Within DFT (LDA), a Sn atom occupying a Si lattice site (Sn_Si) (site 1 of 2) in hR6-calcium disilicide (1 in 16) (remark: doubtful: it includes the strain energy of another functional's geometry) is found to have a ΔE_sub of 0.60 eV. Within PBE+D3(BJ), Sn₂MgO₅ in Cmcm (remark: doubtful: it includes the strain energy of another functional's geometry) is found to have an E_form of -1.86 eV atom⁻¹. Zr₂AsP₃S₁₂ in Pm was studied in DFT-r2SCAN, where its ω_max(Γ) of the simulation cell equals 633.1 1/cm and its mixing enthalpy with respect to P42/m ZrP₂S₆ and P42/m ZrAs₂S₆ equals 0.746 meV atom⁻¹. Within SCAN, a Sc atom occupying a Zr lattice site (Sc_Zr) in C15 V₂Zr (1 in 8) (remark: doubtful: it includes the strain energy of another functional's geometry) is found to have a ΔE_sub of 0.78 eV.